{"formula": "Ru3IrSi4", "sg": "No. 6", "xc": "MACE-MPA-0 (machine-learned potential)", "lowest optical phonon at the zone centre (negative if imaginary) [cm⁻¹]": 93.35}
{"formula": "MoSe2", "case": "sheet", "xc": "DFT (PBEsol)", "electron affinity [eV]": 3.78}
{"formula": "Rb5Cl3Br2", "sg": "Immm", "case": "+0.5% biaxial strain in the (001) plane", "xc": "optB88-vdW", "volume [Å³/atom]": 37.6}
{"formula": "SnSiGe2O8", "sg": "P2/m", "case": "+2.25% shear strain between [001] and [010]", "xc": "DFT (PBE)", "electron effective mass [m_e]": 0.24}
{"formula": "Ru2Cl5Br", "sg": "No. 38", "xc": "PBE+D3(BJ)", "volume [Å³/atom]": 23.1}
{"formula": "Al4PAs3", "sg": "No. 156", "xc": "r2SCAN meta-GGA", "hole mass (harmonic mean over directions) [m_e]": 0.338}
{"formula": "ScP2", "sg": "No. 191", "xc": "DFT-LDA", "density of states within about 0.2 eV of the Fermi level [states/eV per atom]": 0.480, "mean Fermi velocity [10⁵ m/s]": 8.171}
{"formula": "IrZnAs2", "sg": "No. 160", "xc": "DFT (PBEsol)", "density [g/cm³]": 7.978, "mean distance to the nearest neighbour [Å]": 2.373, "lattice constant a [Å]": 3.951, "lattice constant c [Å]": 18.82, "mean distance from the Ir site to its 4 nearest neighbours [Å]": 2.369}